{"formula": "Ge/Si(110) heterostructure with an interfacial Ge or Si atom replaced by Tl", "case": "0.8×10¹⁴ atoms/cm²", "xc": "r2SCAN meta-GGA", "energy change on moving the impurity from bulk silicon to the interface [eV]": -0.28, "energy change on moving the impurity from bulk germanium to the interface [eV]": 0.01}
{"formula": "O interstitial at the C49-TiSi2(131)/Si(111) interface", "case": "0.65×10¹⁴ atoms/cm²", "xc": "r2SCAN meta-GGA", "remark": "another sort of site lies lower; an idealized interface; this method failed its lab check", "energy change on moving the impurity from bulk silicon to the interface [eV]": -0.71, "interface segregation energy relative to bulk C49-TiSi2 [eV]": -2.66, "n-type SBH modulation by the interfacial dopant, relative to the undoped contact [eV]": -0.01}
{"formula": "Ga_Si at the ZrSi2(010)/Si(001) interface", "case": "1.69×10¹⁴ atoms/cm²", "xc": "r2SCAN meta-GGA", "remark": "the contact is strongly strained; the reference site may not be converged; a lone dopant may differ; an idealized interface; this method failed its lab check", "energy change on moving the impurity from bulk silicon to the interface [eV]": -0.84, "ΔE_seg (ZrSi2 bulk → interface) [eV]": 0.14, "dopant energy difference (ZrSi2 interior minus Si interior) [eV]": -0.99}
{"formula": "Ge in place of Si at the interface of NiSi2(110) on Si(110)", "case": "1.59×10¹⁴ per cm²", "xc": "HSE06 hybrid DFT", "remark": "an idealized interface; the same calculation in r2SCAN failed its lab check", "energy change on moving the impurity from bulk silicon to the interface [eV]": -0.02, "ΔE_seg (NiSi2 bulk → interface) [eV]": -0.38, "dopant energy difference (NiSi2 interior minus Si interior) [eV]": 0.37, "n-type SBH modulation by the interfacial dopant, relative to the undoped contact [eV]": 0.00}
{"formula": "S in place of Ge at the interface of Al(001) on Ge(001)", "case": "1.55×10¹⁴ per cm²", "xc": "r2SCAN meta-GGA", "remark": "another sort of site lies lower; the reference site may not be converged; an idealized interface; this method failed its lab check", "energy change on moving the impurity from bulk germanium to the interface [eV]": -1.60}
{"formula": "TiN contact, (111) face, on the (0001) face of 4H-SiC, with arsenic on silicon sites at the interface", "case": "3.05×10¹⁴ atoms/cm²", "xc": "r2SCAN meta-GGA", "remark": "the reference site may not be converged; a lone dopant may differ; an idealized interface; this method failed its lab check on Si and Ge", "ΔE_seg from 4H-SiC [eV]": -0.70}
{"formula": "NiSi2(001)/Si(001) junction with Ir replacing Ni at the interface", "case": "1.69×10¹⁴ atoms/cm²", "xc": "r2SCAN meta-GGA", "remark": "an idealized interface; this method failed its lab check", "ΔE_seg (NiSi2 bulk → interface) [eV]": 0.15, "n-type SBH modulation by the interfacial dopant, relative to the undoped contact [eV]": 0.02}
{"formula": "graded SiO2/Si(001) interface containing interstitial copper", "case": "1.69×10¹⁴ atoms/cm²", "xc": "r2SCAN meta-GGA", "remark": "an idealized interface; this method failed its lab check", "energy change on moving the impurity from bulk silicon to the interface [eV]": 0.01}